DFT results

Task: estimate the HISS result for InGa₄AsSb₄(0 1 0) surface (Cm, no. 8) (4.3 Å thick film).
Answer: electron affinity 3.68 eV

Task: estimate the DFT (r2SCAN) result for a neutral La-on-Ga antisite in La2Ir3Ga (R-3m) (24-atom cell).
Answer: density of states within about 0.4 eV of the Fermi level 0.554 states/eV per atom

Q: What does DFT (PBEsol) give for a (1 0 0) slab of ytterbium orthovanadate (YbVO₄) (I4₁/amd, no. 141) (7.0 Å thick film)?
A: The surface energy is 0.59 J/m².

Task: estimate the OFR2 result for MgPt2 (I41/amd).
Answer: density of states within about 0.4 eV of the Fermi level 0.469 states/eV per atom

Task: estimate the PET-OMat-S (machine-learned potential) result for La₃Fe₂N₃P₂(1 0 0) surface (I4/mmm, no. 139) (3.8 Å thick film).
Answer: surface energy 1.23 J/m²

Task: estimate the PBEsol+DMFT result for LiVSe₂ (R3m, no. 160).
Answer: largest lasting moment of a d shell in the paramagnet 0.158 μB and largest instantaneous moment of a d shell 1.910 μB

Q: What does DFT-LDA give for a Mo substitutional on Al in nickel aluminate (NiAl₂O₄) (I4₁/amd, no. 141) (site fraction 1/8) (remark: doubtful: it includes the strain energy of another functional's geometry)?
A: The substitution energy is 4.02 eV.

Q: What does r²SCAN+D3(BJ) give for Zr2In (P63/mmc)?
A: The density of states within about 0.4 eV of the Fermi level is 0.968 states/eV per atom.

Task: estimate the r²SCAN+SOC result for Mg₃Y₃Au₂Ga(101̄0) surface (P6̄2m, no. 189) (13.1 Å thick film).
Answer: work function 3.26 eV

Task: estimate the PBEsol+DMFT result for SbVO₄ (I4₁md, no. 109).
Answer: largest lasting moment of a d shell in the paramagnet 1.944 μB and largest instantaneous moment of a d shell 2.151 μB

Q: What does AM05 give for the (101) surface of VCu2 (I4/mmm) (9.8 Å film)?
A: The density of states within about 0.2 eV of the Fermi level is 0.936 states/eV per atom.

Q: What does GFN1-xTB (tight binding) give for a neutral Si vacancy (site 3 of 6) in Sn2Si6C5Ge3 (Pm) (32-atom cell)?
A: The density of states within about 0.4 eV of the Fermi level is 0.171 states/eV per atom.

Q: What does DFT-LDA give for L12 TiPd₃(3 1 1) surface (7.0 Å thick film)?
A: The density of states within about 0.2 eV of the Fermi level is 0.600 states/eV per atom.

Task: estimate the r²SCAN+rVV10 result for Pt₇Pd₂(0001) surface (P3̄1m, no. 162) (6.8 Å thick film).
Answer: surface energy 2.02 J/m²

Q: What does SCAN+rVV10 give for a neutral Tl-site vacancy in Fr₂TlTaO₄ (Imm2, no. 44) (32-atom simulation cell, with respect to the elemental phases) (remark: doubtful: it includes the strain energy of another functional's geometry)?
A: The defect formation energy is 2.08 eV.

Q: What does AM05 give for ordered Rb₀.₅Na₂.₅As (P3m1, no. 156)?
A: The reflectance at 589 nm is 39.05 %, the refractive index at 589 nm is 3.324, the extinction coefficient at 589 nm is 1.766, the refractive index at 193 nm is 0.635 and the extinction coefficient at 193 nm is 1.218.

Q: What does HISS give for Pd₇AlGe₂(1 0 0) surface (I4/mmm, no. 139) (8.0 Å thick film)?
A: The work function is 4.75 eV.

Task: estimate the DFT (PBEsol) result for the neutral H interstitial in TiNbCo₆ (Fm3̄m, no. 225) (32-atom simulation cell, with respect to the elemental phases) (remark: doubtful: the cells may be in different spin or electronic states, so their differences needn't come from the stated change).
Answer: defect formation energy -0.56 eV

Q: What does DFT (PBEsol) give for Pd₂NiF₈(1 0 0) surface (C2/m, no. 12) (13.4 Å thick film) (remark: not the ground state; doubtful)?
A: The net moment is 0.14 μB per atom.

Task: estimate the PBEsol+DMFT result for MnAlB(0 1 0) surface (C2/m, no. 12) (4.4 Å thick film).
Answer: largest lasting moment of a d shell in the paramagnet 2.481 μB and largest instantaneous moment of a d shell 2.920 μB

Task: estimate the HSEsol result for a Cl substitutional on Se (site 1 of 6) in TaMo₃Se₆Te₂ (P3m1, no. 156) (site fraction 1/18).
Answer: largest spin moment on one atom 0.453 μB

Task: estimate the DFT (PBEsol) result for a neutral Sc-site vacancy (site 2 of 2) in Mg₃Sc₆O (R3̄m, no. 166) (40-atom supercell).
Answer: density of states within about 0.4 eV of the Fermi level 1.263 states/eV per atom

Task: estimate the PET-OMat-S (machine-learned potential) result for a neutral B-site vacancy (4-fold site) in IrB₃ (P6̄m2, no. 187) (in the iridium-rich limit, using a cell of 72 atoms).
Answer: defect formation energy 0.53 eV

Task: estimate the hybrid DFT (HSE06) result for an Ag substitutional on Pd in Cs₂PdSb₂ (C2/c, no. 15) (site fraction 1/6).
Answer: computed widest gap near the Fermi level 0.827 eV and computed gap between filled and empty levels 0.000 eV